Task: estimate the r2SCAN + harmonic transition-state theory result for a Si dangling bond (backed by three Si, a centre of the Pb family) near the interface of Si4O5N2 on (001)-oriented Si (0.9 Å into the Si from interface 1, total charge 0, reaction: Si• + HF → Si-F + H) (remark: one path at one site in one model; a route with other bond changes is lower; the released atom ends up bonded, not free; only H's modes are counted; no tunnelling; not checked against measurements).
Answer: ratio of forward rate constants for H and D, k_f(H)/k_f(D), at 125 °C 4.0, ratio of forward rate constants for H and D, k_f(H)/k_f(D), at 400 °C 2.3, H/D KIE for the reverse step at 125 °C 2.3 and H/D KIE for the reverse step at 400 °C 1.8

Q: What does ωB97X-D3(BJ) give for gaseous AlBr3(OMe2)⁻ (doublet, in loosely held pieces, anion of: tribromo(dimethyl ether)aluminium)?
A: The net atomic charge of aluminum in the Hirshfeld scheme is 0.09 e, the minimum Hirshfeld charge on a single Br atom is -0.35 e, the most positive Hirshfeld charge on a single Br atom is -0.33 e, the Al Hirshfeld spin population is 0.70 and the Hirshfeld spin population on each Br atom is 0.09.

Task: estimate the rev-vdW-DF2 result for the band of the Hf-F stretch of F bonded to two Hf (mixed with the skeletal bend at Hf bonded to four F and three O; 2 modes per cell) on amorphous HfO2 with a surface fluorine concentration of 6.7 at./nm² (cell area 1.2 nm²) (remark: such values missed their lab check in r2SCAN+rVV10; one small patch, and a learned potential made the glass; less sure, as it couples to atoms that were held).
Answer: harmonic band position averaged over modes with intensities as weights 450 cm^-1

Task: estimate the DD-r2SCAN + one-dimensional multiphonon theory with HSE06 coupling result for V_O-H_i in monoclinic gallium sesquioxide (3-fold Ga-coordinated O site, mean distance 1.91 Å, total magnetic moment 1 μB for q = +2 and 0 μB for q = +1, metastable configuration for q = +2) (remark: one charge is never the lowest (negative U); the pair isn't bound at some charges; the host also self-traps holes; from an extrapolated curve; the repulsion is overstated; such values missed their lab check badly, and real capture can be far faster).
Answer: σ_p (direct multiphonon, 300 K, q = +1) 4.4e-20 cm²

Q: What does harmonic transition-state theory on optB88-vdW//rev-vdW-DF2 give for the reaction Ni(tmeda)* → Ni(CH3N(CH3)CH2CHN(CH3)CH3)* + H* on Ni(111) (tmeda: tetramethylethylenediamine) (remark: the same calculation in rev-vdW-DF2 missed its lab check on barriers; the barrier may be too low, as DFT didn't follow the whole path)?
A: The log10(k_1/s⁻¹), forward step, T = 200 °C is -1.4, the log10(k_1/s⁻¹), forward step, T = 300 °C is 1.3, the log10(k_1/s⁻¹), forward step, T = 400 °C is 3.2 and the lg(k_rev/s⁻¹) at 300 °C, site-normalised, unit coverages is 3.6.

Task: estimate the LAK result for Ni4YSi (Cmmm) (axes labelled so that a is shorter than b) (remark: not checked against measurements).
Answer: a-axis ρ₀λ figure of merit in the constant-mean-free-path approximation 15.2 ×10⁻¹⁶ Ω m², (ρ₀λ)_b, constant mean free path 9.52 ×10⁻¹⁶ Ω m², ρλ along the c axis at constant λ 10.6 ×10⁻¹⁶ Ω m² and direction-averaged ρ₀λ product (constant mean free path approximation) 11.3 ×10⁻¹⁶ Ω m²

Task: estimate the LC-ωPBE-D3(BJ)/SMD//B3LYP-D4 result for the aqueous-phase F⁻ attack that cleaves the Si–N bond of the SiN_x model cluster SiH(OH)2-NHSiH3 (explicit solvation by 3 further H2O, 1 mol dm⁻³ etchant, by an associative mechanism) (remark: this method missed its lab check; the change with temperature is unreliable; ωB97M-V's Si-N barriers are far below those from measured etch rates).
Answer: log10 of the pseudo-first-order Eyring rate constant per bond in s⁻¹ at 80 °C and 1 mol/L etchant 1.0

Task: estimate the PBEsol + Boltzmann transport with a constant relaxation time result for LuAuIn (P-62m) (r2SCAN structure) (remark: the same calculation in r2SCAN missed its lab check on Hall coefficients for a constant mean free path; so anisotropic that a polycrystal's value can lie far from the mean).
Answer: normal Hall coefficient at 295 K (low field along a, negative for n-type conduction) 3.22 ×10⁻¹⁰ m³/C, R_H (ordinary, B → 0, B ∥ c, T = 295 K, negative if electron-like) 72.4 ×10⁻¹⁰ m³/C and directionally averaged low-field Hall coefficient R_0 at T = 295 K 26.3 ×10⁻¹⁰ m³/C

Task: estimate the harmonic transition-state theory on optB88-vdW//rev-vdW-DF2 result for the reaction Ni(CH2CHCH2)(Cp)* → Ni(CH2CHCH2)* + (Cp)* on Si-terminated NiSi2(111) (remark: the same calculation in rev-vdW-DF2 missed its lab check on barriers; DFT didn't follow the whole path).
Answer: log10(k_1/s⁻¹), forward step, T = 200 °C 9.0, log10(k_1/s⁻¹), forward step, T = 300 °C 9.7, log10(k_1/s⁻¹), forward step, T = 400 °C 10.2, lg(k_rev/s⁻¹) at 300 °C, site-normalised, unit coverages -1.3 and log10 of the probability of reaction per surface impingement from the gas at 300 °C 0.0

Q: What does r2SCAN+rVV10 give for an unsupported (211) nanosheet comprising 5 cationic layers of antipolar Pbca-ZrO2 (reference cell for hkl: 10.1 × 5.3 × 5.1 Å, adsorbate loading per face: 8 H2O per 91 Å²) (remark: not checked against measurements)?
A: The mean d(M–OH) for surface OH bonded to 2 cations is 2.22 Å, the mean QTAIM charge of surface OH with 2 nearest-neighbour cations is -0.70 e, the mean d(M–OH) for surface OH bonded to 3 cations is 2.30 Å, the mean QTAIM charge of surface OH with 3 nearest-neighbour cations is -0.70 e, the avg. Bader charge of surface H2O (no cation bonds) is -0.01 e and the average metal–H2O bond length of surface μ_1-H2O is 2.35 Å.

Task: estimate the r2SCAN-D4/SMD//B3LYP-D4 result for OH⁻-mediated W–O bond scission in the WO3 model cluster WO2(OH)-OWO2OH in water (1 further explicit water, etchant at 1 mol/L, hydrolysis) (remark: this method missed its lab check; the change with temperature is unreliable; the metal has fewer neighbors than in many solids, so may react far more easily than its film; the metal may hold too few waters; with so few waters the separated reactants lie too high, so the etchant seems too reactive; ωB97M-V's barriers on metals are below measured ones; forms with a further bridge, which can be much lower, were left out).
Answer: log10 of the pseudo-first-order Eyring rate constant per bond in s⁻¹ at 80 °C and 1 mol/L etchant 11.1

Q: What does r2SCAN with spin–orbit coupling + Boltzmann transport with a constant mean free path give for Y3Ni6Ga2 (Im-3m) (r2SCAN structure) (remark: the same calculation in r2SCAN missed its lab check)?
A: The 1/(e·abs(mean R_H)) at 295 K is 13.6 ×10²² cm⁻³ and the Hall mobility at 295 K normalized to a 1 nm mean free path is 0.179 cm²/Vs.